formula; space group; system; theory; result
zincblende InP; F-43m, No. 216; defect pair of C at the P position and C at the P position (C_P–C_P), charge +2, Cs symmetry, local vibrational mode: the 4th highest of 5, in a phonon gap; r²SCAN; "share of the mode's kinetic energy (on one of the defect's two C) 0.46; share of the mode's kinetic energy (on the other of the defect's two C) 0.41; angle of the motion from a ⟨110⟩ direction (for one of the defect's two C) 0 degrees"
alpha-GaN; -; defect pair of an interstitial Be atom and P at the N position (Be_i–P_N), charge +2, Cs symmetry, local vibrational mode: the 3rd highest of 6, mostly of atoms other than the defect's Be, in a phonon gap; r²SCAN; "share of the mode's kinetic energy (on an N 1.70 Å from the defect's Be, the highest in share of 3 such) 0.35; share of the mode's kinetic energy (on an N 1.70 Å from the defect's Be, the 2nd highest in share of 3 such) 0.34; share of the mode's kinetic energy (on an N 1.70 Å from the defect's Be, the 3rd highest in share of 3 such) 0.17"